Calculated properties

Q: What does r²SCAN give for the (001) surface of LuTa3O9 [P21/m] (ending in 2 O over Lu)?
A: The outer atoms move out from slab middle (O) is 0.01 Å.

Q: What does r2SCAN+rVV10 give for the (011) surface of BaLaAgSe3 [Cmcm] (outermost layer Ag, subsurface Se)?
A: The outer atoms move out from slab middle (Ag) is -0.21 Å.